With r2SCAN, we obtain for RuSF in P3m1 a density of states within about 0.2 eV of the Fermi energy of 0.474 states/eV per atom, a ⟨vF⟩ of 1.449 10⁵ m/s, a DOS spin polarization near EF of -48.29 % and a largest atomic spin magnetic moment of 0.564 μB.

Calculations on ZrTa3C4 in Cmmm with r2SCAN yield a density of states within about 0.2 eV of the Fermi energy of 0.283 states/eV per atom.

Calculations on SrCuGe3 in I4mm with HSE06 yield a density of states within about 0.2 eV of the Fermi energy of 0.193 states/eV per atom.

Calculations on IrCu3 in Pmmm (on the lattice of IrRh3) with OFR2 yield a density of states within about 0.2 eV of the Fermi energy of 0.920 states/eV per atom and a ⟨vF⟩ of 3.441 10⁵ m/s.

Calculations on Bi3GaMn2 in P-4m2 with PBEsol yield a density of states within about 0.2 eV of the Fermi energy of 0.659 states/eV per atom, a DOS spin polarization near EF of -36.23 %, a modulus of rigidity (Hill average) of 27.09 GPa, an E_VRH of 70.75 GPa, an elastic modulus C11 of 79.10 GPa and an elastic modulus C12 of 46.68 GPa.

Calculations on IrPt in R-3m with vdW-DF3-opt1 yield a density of states within about 0.2 eV of the Fermi energy of 1.273 states/eV per atom and a ⟨vF⟩ of 4.554 10⁵ m/s.

With vdW-DF-C09, we obtain for GaInB2As4 in Amm2 (on the lattice of InGaB2P4) a density of states within about 0.2 eV of the Fermi energy of 0.020 states/eV per atom.

With PBEsol, we obtain for AuGeP2 in I-42d a density of states within about 0.2 eV of the Fermi energy of 0.480 states/eV per atom, a modulus of rigidity (Hill average) of 16.77 GPa, an E_VRH of 47.37 GPa, an elastic modulus C11 of 102.4 GPa, an elastic modulus C12 of 94.10 GPa and an elastic modulus C13 of 77.36 GPa.

With AM05, we obtain for Pt4CrV in Pmmm a density of states within about 0.2 eV of the Fermi energy of 0.860 states/eV per atom, a DOS spin polarization near EF of 16.21 % and a largest atomic spin magnetic moment of 1.625 μB.

With HSE06, we obtain for AuCuLa2 in Amm2 a density of states within about 0.2 eV of the Fermi energy of 0.610 states/eV per atom and a ⟨vF⟩ of 3.916 10⁵ m/s.

Calculations on IrBa2O6 in Fm-3m with PBEsol yield a density of states within about 0.2 eV of the Fermi energy of 0.586 states/eV per atom, a modulus of rigidity (Hill average) of 24.37 GPa, an E_VRH of 65.03 GPa, an elastic modulus C11 of 94.65 GPa, an elastic modulus C12 of 50.71 GPa and an elastic modulus C44 of 26.12 GPa.

Calculations on Cu3Te2 in P-3m1 with LDA yield a density of states within about 0.2 eV of the Fermi energy of 0.356 states/eV per atom.

Calculations on Ag3Zn2Mg3 in P-62m with HSE06 yield a density of states within about 0.2 eV of the Fermi energy of 0.259 states/eV per atom.

Calculations on Al4NiRhRu2 in Pmm2 (-3% uniaxial strain along [100]) with r2SCAN+SOC (remark: doubtful: the average over energy may be far from the value at the Fermi level itself, and can even change the other way) yield a density of states within about 0.2 eV of the Fermi energy of 0.221 states/eV per atom.

With HSE06, we obtain for In2AuAg in P4/mmm (at 10 GPa) a density of states within about 0.2 eV of the Fermi energy of 0.232 states/eV per atom.

With PBEsol, we obtain for W2N in P6_3/mmc a density of states within about 0.2 eV of the Fermi energy of 0.622 states/eV per atom, an unscreened plasma energy averaged over polarisation directions of 5.540 eV, an ab-plane unscreened plasma frequency of 5.386 eV, a ħω_p,c of 5.837 eV, a direction-averaged ρλ of 8.010 10⁻¹⁶ Ω m² and a (ρλ)_ab of 8.429 10⁻¹⁶ Ω m².

Calculations on NbCo2Ti in Fm-3m with HSE03 yield a density of states within about 0.2 eV of the Fermi energy of 0.650 states/eV per atom, a DOS spin polarization near EF of 73.36 %, a modulus of rigidity (Hill average) of 83.55 GPa, an E_VRH of 214.6 GPa, an elastic modulus C11 of 253.4 GPa and an elastic modulus C12 of 122.0 GPa.

With rSCAN, we obtain for NiBaGe in P4/nmm a density of states within about 0.2 eV of the Fermi energy of 0.700 states/eV per atom.

Calculations on HgS in Fm-3m (on the lattice of PbS) with LDA yield a density of states within about 0.2 eV of the Fermi energy of 0.622 states/eV per atom and a ⟨vF⟩ of 4.623 10⁵ m/s.

Calculations on PdPtY2 in Fm-3m with MS2 yield a density of states within about 0.2 eV of the Fermi energy of 0.558 states/eV per atom and a ⟨vF⟩ of 6.761 10⁵ m/s.

With MS-B86bl, we obtain for Au2MgSr in P4/mmm (on the lattice of CaMgAu2) a density of states within about 0.2 eV of the Fermi energy of 0.436 states/eV per atom.

Calculations on In2Cu2IrPdZr2 in P-4m2 with HSE12s yield a density of states within about 0.2 eV of the Fermi energy of 0.412 states/eV per atom.

Calculations on SnGeSi in P-3m1 (+4.5% biaxial strain in the (0001) plane, other dimensions held) with WC+SOC yield a density of states within about 0.2 eV of the Fermi energy of 0.067 states/eV per atom.

Calculations on TaSi4C5 in P3m1 with r2SCAN+SOC yield a density of states within about 0.2 eV of the Fermi energy of 0.241 states/eV per atom.

Calculations on W3Fe5 in P4/mmm with HSE06 yield a density of states within about 0.2 eV of the Fermi energy of 0.286 states/eV per atom, a DOS spin polarization near EF of 21.70 % and a largest atomic spin magnetic moment of 2.923 μB.

Calculations on Ni2Co3 in C2/m with LDA yield a density of states within about 0.2 eV of the Fermi energy of 1.072 states/eV per atom, a DOS spin polarization near EF of -68.90 % and a largest atomic spin magnetic moment of 1.601 μB.

Calculations on Ag4V3 in P6/mmm with r2SCAN+SOC (remark: doubtful: the average over energy may be far from the value at the Fermi level itself, and can even change the other way) yield a density of states within about 0.2 eV of the Fermi energy of 0.659 states/eV per atom.

Calculations on Ru3AgCu2 in P4/mmm with SG4 yield a density of states within about 0.2 eV of the Fermi energy of 1.415 states/eV per atom.

Calculations on Ga2ZnSc in R-3m with PBEsol yield a density of states within about 0.2 eV of the Fermi energy of 0.361 states/eV per atom, a ⟨vF⟩ of 5.626 10⁵ m/s, a modulus of rigidity (Hill average) of 45.18 GPa, an E_VRH of 114.5 GPa, an elastic modulus C11 of 168.6 GPa and an elastic modulus C12 of 52.62 GPa.

With mBEEF, we obtain for GaTi3 in Pm-3n a density of states within about 0.2 eV of the Fermi energy of 1.159 states/eV per atom.

With vdW-DF2, we obtain for Al2Si in P4/nmm a density of states within about 0.2 eV of the Fermi energy of 0.431 states/eV per atom.

Calculations on SnGa2Ni2 in P-3m1 (-3% biaxial strain in the (0001) plane) with r2SCAN+SOC yield a density of states within about 0.2 eV of the Fermi energy of 0.246 states/eV per atom, a ΔE vs. the undeformed cell of 18.91 meV per atom and a mean biaxial stress (tension positive) of -6.681 GPa.